{"formula": "ruthenium monosilicide", "sg": "No. 221", "case": "freestanding [100]-oriented nanowire, 0.81 nm in diameter,, 12-atom Ru₆Si₆ repeat unit, axial transport at 300 K", "xc": "PBEsol on rescaled r2SCAN geometries", "remark": "not checked against measurements; functionals differ widely on its moments; its moments gain little, and may vanish with more k-points", "ballistic quantum conductance at ΔEF = -0.2 eV [G₀]": 5.30, "ballistic quantum conductance at ΔEF = -0.1 eV [G₀]": 6.90, "ballistic quantum conductance at ΔEF = +0.1 eV [G₀]": 5.22, "ballistic quantum conductance at ΔEF = +0.2 eV [G₀]": 5.09}
{"formula": "Mo", "sg": "Im-3m", "case": "free-standing 1.01 nm diameter [100] nanowire, 16 atoms per repeat, 300 K, current along the wire", "xc": "DFT (r2SCAN)", "remark": "not checked against measurements", "conductance in the ballistic limit [G₀]": 14.2, "ballistic conductance per unit cross-sectional area [×10¹⁵ S/m²]": 1.39, "bulk-normalized ballistic conductance per area": 1.13, "conductivity ratio σ/σ_bulk assuming equal, constant relaxation times": 0.712}
{"formula": "tantalum arsenide", "sg": "No. 109", "case": "freestanding [110]-oriented nanowire, 0.43 nm in diameter,, 4-atom Ta₂As₂ repeat unit, axial transport at 300 K", "xc": "DFT (r2SCAN)", "remark": "not checked against measurements; magnetic here, unlike the bulk, perhaps spuriously", "ballistic quantum conductance at ΔEF = -0.2 eV [G₀]": 1.50, "ballistic quantum conductance at ΔEF = -0.1 eV [G₀]": 1.50, "ballistic quantum conductance at ΔEF = +0.1 eV [G₀]": 1.86, "ballistic quantum conductance at ΔEF = +0.2 eV [G₀]": 2.00}
{"formula": "MoP", "sg": "P-6m2", "case": "free-standing 1.18 nm diameter [0001] nanowire, 24 atoms per repeat, as Mo12P12, 300 K, current along the wire", "xc": "RPBE on rescaled r2SCAN geometries", "remark": "not checked against measurements", "ballistic quantum conductance at ΔEF = -0.2 eV [G₀]": 13.3, "ballistic quantum conductance at ΔEF = -0.1 eV [G₀]": 10.6, "ballistic quantum conductance at ΔEF = +0.1 eV [G₀]": 10.5, "ballistic quantum conductance at ΔEF = +0.2 eV [G₀]": 11.8}
{"formula": "rhodium", "sg": "No. 225", "case": "freestanding [111]-oriented nanowire, 0.8 nm in diameter,, temperature 300 K, axial current flow, 24 atoms in the 1D unit cell", "xc": "PBEsol on rescaled r2SCAN geometries", "remark": "not checked against measurements", "conductance in the ballistic limit [G₀]": 5.09, "ballistic conductance per unit cross-sectional area [×10¹⁵ S/m²]": 0.796, "bulk-normalized ballistic conductance per area": 0.358, "conductivity ratio σ/σ_bulk assuming equal, constant relaxation times": 0.0991, "majority-spin fraction of the ballistic conductance [%]": 61}
{"formula": "niobium arsenide", "sg": "No. 109", "case": "freestanding [110]-oriented nanowire, 0.96 nm in diameter,, 20-atom Nb₁₀As₁₀ repeat unit, axial transport at 300 K", "xc": "RPBE on rescaled r2SCAN geometries", "remark": "not checked against measurements; partly reconstructed from the ideal cut", "ballistic quantum conductance at ΔEF = -0.2 eV [G₀]": 3.46, "ballistic quantum conductance at ΔEF = -0.1 eV [G₀]": 3.18, "ballistic quantum conductance at ΔEF = +0.1 eV [G₀]": 3.73, "ballistic quantum conductance at ΔEF = +0.2 eV [G₀]": 3.91}
{"formula": "NiSi2", "sg": "Fm-3m", "case": "free-standing 0.81 nm diameter [110] nanowire, 15 atoms per repeat, as Ni5Si10, 300 K, current along the wire", "xc": "DFT (r2SCAN)", "remark": "not checked against measurements; magnetic here, unlike the bulk, perhaps spuriously; another spin state competes", "conductance in the ballistic limit [G₀]": 3.84, "ballistic conductance per unit cross-sectional area [×10¹⁵ S/m²]": 0.580, "bulk-normalized ballistic conductance per area": 1.05, "conductivity ratio σ/σ_bulk assuming equal, constant relaxation times": 0.958, "majority-spin fraction of the ballistic conductance [%]": 56}
{"formula": "silver", "sg": "No. 225", "case": "freestanding [110]-oriented nanowire, 0.78 nm in diameter,, temperature 300 K, axial current flow, 8 atoms in the 1D unit cell", "xc": "RPBE on rescaled r2SCAN geometries", "remark": "not checked against measurements", "ballistic quantum conductance at ΔEF = -0.2 eV [G₀]": 5.99, "ballistic quantum conductance at ΔEF = -0.1 eV [G₀]": 5.99, "ballistic quantum conductance at ΔEF = +0.1 eV [G₀]": 5.23, "ballistic quantum conductance at ΔEF = +0.2 eV [G₀]": 5.54}
{"formula": "tungsten", "sg": "No. 229", "case": "freestanding [110]-oriented nanowire, 0.43 nm in diameter,, temperature 300 K, axial current flow, 4 atoms in the 1D unit cell", "xc": "DFT (r2SCAN)", "remark": "not checked against measurements", "conductance in the ballistic limit [G₀]": 3.00, "ballistic conductance per unit cross-sectional area [×10¹⁵ S/m²]": 1.63, "bulk-normalized ballistic conductance per area": 2.06, "conductivity ratio σ/σ_bulk assuming equal, constant relaxation times": 1.48}
{"formula": "cobalt", "sg": "No. 194", "case": "freestanding [21̄1̄0]-oriented nanowire, 0.98 nm in diameter,, temperature 300 K, axial current flow, 18 atoms in the 1D unit cell", "xc": "DFT-PBEsol", "remark": "not checked against measurements; a lower magnetic state may have been missed", "ballistic quantum conductance at ΔEF = -0.2 eV [G₀]": 12.4, "ballistic quantum conductance at ΔEF = -0.1 eV [G₀]": 14.0, "ballistic quantum conductance at ΔEF = +0.1 eV [G₀]": 14.4, "ballistic quantum conductance at ΔEF = +0.2 eV [G₀]": 14.1}
{"formula": "iridium", "sg": "No. 225", "case": "freestanding [100]-oriented nanowire, 0.43 nm in diameter,, temperature 300 K, axial current flow, 4 atoms in the 1D unit cell", "xc": "PBEsol on rescaled r2SCAN geometries", "remark": "not checked against measurements", "conductance in the ballistic limit [G₀]": 3.79, "ballistic conductance per unit cross-sectional area [×10¹⁵ S/m²]": 2.00, "bulk-normalized ballistic conductance per area": 0.969, "conductivity ratio σ/σ_bulk assuming equal, constant relaxation times": 0.433, "majority-spin fraction of the ballistic conductance [%]": 36}
{"formula": "MoSi2", "sg": "I4/mmm", "case": "free-standing 1.02 nm diameter [001] nanowire, 48 atoms per repeat, as Mo16Si32, 300 K, current along the wire", "xc": "PBEsol on rescaled r2SCAN geometries", "remark": "not checked against measurements; the k-mesh may miscount a channel", "conductance in the ballistic limit [G₀]": 5.29, "ballistic conductance per unit cross-sectional area [×10¹⁵ S/m²]": 0.502, "bulk-normalized ballistic conductance per area": 3.57, "conductivity ratio σ/σ_bulk assuming equal, constant relaxation times": 2.38}
{"formula": "ruthenium aluminide", "sg": "No. 221", "case": "freestanding [110]-oriented nanowire, 0.57 nm in diameter,, 8-atom Al₄Ru₄ repeat unit, axial transport at 300 K", "xc": "RPBE on rescaled r2SCAN geometries", "remark": "not checked against measurements; functionals differ widely on its moments; its moments gain little, and may vanish with more k-points", "conductance in the ballistic limit [G₀]": 2.86, "ballistic conductance per unit cross-sectional area [×10¹⁵ S/m²]": 0.858, "bulk-normalized ballistic conductance per area": 0.646, "conductivity ratio σ/σ_bulk assuming equal, constant relaxation times": 0.333, "majority-spin fraction of the ballistic conductance [%]": 63}
{"formula": "RhSi", "sg": "P213", "case": "free-standing 1.06 nm diameter [100] nanowire, 32 atoms per repeat, as Rh16Si16, 300 K, current along the wire", "xc": "DFT (r2SCAN)", "remark": "not checked against measurements", "ballistic quantum conductance at ΔEF = -0.2 eV [G₀]": 2.60, "ballistic quantum conductance at ΔEF = -0.1 eV [G₀]": 2.51, "ballistic quantum conductance at ΔEF = +0.1 eV [G₀]": 2.33, "ballistic quantum conductance at ΔEF = +0.2 eV [G₀]": 2.13}
{"formula": "platinum", "sg": "No. 225", "case": "freestanding [100]-oriented nanowire, 1.25 nm in diameter,, temperature 300 K, axial current flow, 32 atoms in the 1D unit cell", "xc": "RPBE on rescaled PBEsol geometries", "remark": "not checked against measurements", "ballistic quantum conductance at ΔEF = -0.2 eV [G₀]": 14.6, "ballistic quantum conductance at ΔEF = -0.1 eV [G₀]": 16.3, "ballistic quantum conductance at ΔEF = +0.1 eV [G₀]": 18.2, "ballistic quantum conductance at ΔEF = +0.2 eV [G₀]": 14.8}
{"formula": "TiSi2", "sg": "Fddd", "case": "free-standing 0.75 nm diameter [100] nanowire, with a the shortest axis and c the longest, 15 atoms per repeat, as Ti5Si10, 300 K, current along the wire", "xc": "RPBE on rescaled r2SCAN geometries", "remark": "not checked against measurements; partly reconstructed from the ideal cut", "conductance in the ballistic limit [G₀]": 1.98, "ballistic conductance per unit cross-sectional area [×10¹⁵ S/m²]": 0.342, "bulk-normalized ballistic conductance per area": 0.517, "conductivity ratio σ/σ_bulk assuming equal, constant relaxation times": 0.245}
{"formula": "IrSi", "sg": "Pnma", "case": "free-standing 0.74 nm diameter [010] nanowire, 10 atoms per repeat, as Ir5Si5, 300 K, current along the wire", "xc": "DFT (r2SCAN)", "remark": "not checked against measurements; magnetic here, unlike the bulk, perhaps spuriously; functionals differ widely on its moments; its moments gain little, and may vanish with more k-points", "ballistic quantum conductance at ΔEF = -0.2 eV [G₀]": 2.25, "ballistic quantum conductance at ΔEF = -0.1 eV [G₀]": 2.91, "ballistic quantum conductance at ΔEF = +0.1 eV [G₀]": 4.44, "ballistic quantum conductance at ΔEF = +0.2 eV [G₀]": 4.37}
{"formula": "tungsten carbide", "sg": "No. 187", "case": "freestanding [21̄1̄0]-oriented nanowire, 1.54 nm in diameter,, 52-atom W₂₆C₂₆ repeat unit, axial transport at 300 K", "xc": "DFT (r2SCAN)", "remark": "not checked against measurements; magnetic here, unlike the bulk, perhaps spuriously; functionals differ widely on its moments; its moments gain little, and may vanish with more k-points; the k-mesh may miscount a channel", "conductance in the ballistic limit [G₀]": 10.8, "ballistic conductance per unit cross-sectional area [×10¹⁵ S/m²]": 0.450, "bulk-normalized ballistic conductance per area": 1.70, "conductivity ratio σ/σ_bulk assuming equal, constant relaxation times": 1.50, "majority-spin fraction of the ballistic conductance [%]": 49}
{"formula": "dimolybdenum nitride", "sg": "No. 141", "case": "freestanding [001]-oriented nanowire, 0.48 nm in diameter,, 12-atom Mo₈N₄ repeat unit, axial transport at 300 K", "xc": "PBEsol on rescaled r2SCAN geometries", "remark": "not checked against measurements", "ballistic quantum conductance at ΔEF = -0.2 eV [G₀]": 2.29, "ballistic quantum conductance at ΔEF = -0.1 eV [G₀]": 2.98, "ballistic quantum conductance at ΔEF = +0.1 eV [G₀]": 3.05, "ballistic quantum conductance at ΔEF = +0.2 eV [G₀]": 3.89}
{"formula": "platinum silicide", "sg": "No. 62", "case": "freestanding [100]-oriented nanowire, 0.64 nm in diameter,, 12-atom Pt₆Si₆ repeat unit, axial transport at 300 K", "xc": "PBEsol + non-self-consistent spin-orbit coupling on rescaled r2SCAN geometries", "remark": "not checked against measurements; partly reconstructed from the ideal cut; gapped, so only thermal carriers conduct and the value is very unsure", "conductance in the ballistic limit [G₀]": 0.0216, "ballistic conductance per unit cross-sectional area [×10¹⁵ S/m²]": 0.0053, "bulk-normalized ballistic conductance per area": 0.0116, "conductivity ratio σ/σ_bulk assuming equal, constant relaxation times": 0.0025}
{"formula": "tantalum nitride", "sg": "No. 187", "case": "freestanding [21̄1̄0]-oriented nanowire, 0.43 nm in diameter,, 4-atom Ta₂N₂ repeat unit, axial transport at 300 K", "xc": "PBEsol on rescaled r2SCAN geometries", "remark": "not checked against measurements", "ballistic quantum conductance at ΔEF = -0.2 eV [G₀]": 1.82, "ballistic quantum conductance at ΔEF = -0.1 eV [G₀]": 1.97, "ballistic quantum conductance at ΔEF = +0.1 eV [G₀]": 2.09, "ballistic quantum conductance at ΔEF = +0.2 eV [G₀]": 2.65}
{"formula": "titanium aluminide", "sg": "No. 123", "case": "freestanding [001]-oriented nanowire, 0.45 nm in diameter,, indices of the four-atom cell, 4 atoms per repeat, as Al2Ti2, 300 K, current along the wire", "xc": "DFT (r2SCAN)", "remark": "not checked against measurements; magnetic here, unlike the bulk, perhaps spuriously", "conductance in the ballistic limit [G₀]": 1.50, "ballistic conductance per unit cross-sectional area [×10¹⁵ S/m²]": 0.736, "bulk-normalized ballistic conductance per area": 1.04, "conductivity ratio σ/σ_bulk assuming equal, constant relaxation times": 1.19, "majority-spin fraction of the ballistic conductance [%]": 67}
{"formula": "niobium", "sg": "No. 229", "case": "freestanding [111]-oriented nanowire, 1.73 nm in diameter,, temperature 300 K, axial current flow, 37 atoms in the 1D unit cell", "xc": "PBEsol + non-self-consistent spin-orbit coupling on rescaled r2SCAN geometries", "remark": "not checked against measurements; functionals differ widely on its moments; its moments gain little, and may vanish with more k-points; the k-mesh may miscount a channel", "conductance in the ballistic limit [G₀]": 24.9, "ballistic conductance per unit cross-sectional area [×10¹⁵ S/m²]": 0.839, "bulk-normalized ballistic conductance per area": 0.437, "conductivity ratio σ/σ_bulk assuming equal, constant relaxation times": 0.239}
{"formula": "tantalum", "sg": "No. 229", "case": "freestanding [100]-oriented nanowire, 1.52 nm in diameter,, temperature 300 K, axial current flow, 33 atoms in the 1D unit cell", "xc": "RPBE on rescaled r2SCAN geometries", "remark": "not checked against measurements; a slightly lower magnetic state may exist", "ballistic quantum conductance at ΔEF = -0.2 eV [G₀]": 25.7, "ballistic quantum conductance at ΔEF = -0.1 eV [G₀]": 25.6, "ballistic quantum conductance at ΔEF = +0.1 eV [G₀]": 26.1, "ballistic quantum conductance at ΔEF = +0.2 eV [G₀]": 24.2}